Computed values

crystal & space group & system & functional & remark & result \\
\hline
Rb2AsBr5 & I4mm & - & BLYP & - & elastic Debye temperature 100.9 K \\
Au5Cu & P4/mmm & - & r²SCAN+SOC & - & energy of formation -0.02 eV/atom \\
delta-Al$_3$Ni$_2$ & P$\bar{3}$m1, no. 164 & -3% axial strain along [11$\bar{2}$0] at fixed cross-section & optB88-vdW & - & density of states within about 0.2 eV of the Fermi level 0.255 states/eV per atom \\
orthorhombic Rb$_2$AgF$_3$ (rubidium silver fluoride) & Immm, no. 71 & - & DD-r²SCANH & - & computed smallest direct gap 6.831 eV \\
trigonal Sr$_3$Ag$_2$Mg$_2$P$_4$ (strontium silver magnesium phosphide) & P$\bar{3}$m1, no. 164 & - & r²SCAN & - & energy of formation -1.01 eV/atom \\
orthorhombic YOI & Pmmn, no. 59 & - & LDA & - & computed smallest direct gap 3.443 eV \\
Mo2W5 & R-3m & - & HSE06 & doubtful: it includes the strain energy of another functional's geometry & energy of formation 0.00 eV/atom \\
orthorhombic Pt-Zn-Ga compound Pt$_6$ZnGa & Cmmm, no. 65 & - & PET-OMat-S (machine-learned potential) & doubtful: the cell and its end members may not have kept one structure & energy of mixing from Pt3Zn and Pt3Ga in the I4/mmm structure -3.010 meV/atom \\
tetragonal Zn$_3$CoN (zinc cobalt nitride) & P4/mmm, no. 123 & - & HSE06 & - & computed band gap 0.00 eV \\
tetragonal LiZnPO$_4$ & I$\bar{4}$, no. 82 & under uniaxial strain of -0.5% in the [100] direction & r²SCAN & - & lowest optical phonon at the zone centre (negative if imaginary) 172.0 cm⁻¹; mean electronic relative permittivity 2.596; long-wavelength refractive index (mean over directions) 1.611 \\
monoclinic Ag$_2$Ga$_2$SSe$_3$ & C2, no. 5 & - & MS2 & doubtful: it includes the strain energy of another functional's geometry & energy of formation -0.42 eV/atom \\
tetragonal Li$_2$TlAsO$_4$ & I$\bar{4}$2m, no. 121 & - & HSE06 & - & energy of formation -1.61 eV/atom \\